GaBN2 (space group P3m1), +0.8% biaxial strain parallel to (0001)
functional: MACE-MPA-0 (machine-learned potential)
energy relative to the unstrained cell: 1.576 meV/atom
mean in-plane stress, positive in tension: 3.602 GPa

V2Mo2O11 (space group R-3m), -1.5% uniaxial strain along [0001]
functional: MACE-MPA-0+D3(BJ) (machine-learned potential)
volume: 15.1 Å³ per atom

hafnium zirconate (HfZrO4) (space group P-4m2), +0.5% biaxial strain parallel to (110)
functional: PBE0
calculated band gap: 6.66 eV

Sn3Si3CGe5 (space group P3m1)
functional: PET-OMat-S (machine-learned potential)
bulk modulus: 61 GPa

InBiSeTe2 (space group R3m)
functional: DFT-LDA
volume: 28.8 Å³ per atom

Sn4Si4Te9S3 (space group P1)
functional: rVV10
remark: doubtful: the result may have an error that comes from the set-up or the analysis
mean distance from the Si site to its first shell of neighbours: 2.386 Å

Nd9Mo4Fe (space group P6_3/mmc)
functional: DFT (PBE)
lattice constant a: 9.785 Å
lattice constant c: 8.855 Å

ZnC2Se2 (space group Pc)
functional: DFT (PBEsol)
lattice constant a: 5.231 Å
lattice constant b: 4.406 Å
lattice constant c: 6.841 Å
density: 5.454 g/cm³
mean distance to the nearest neighbour: 1.814 Å
β of the conventional cell: 107.2 °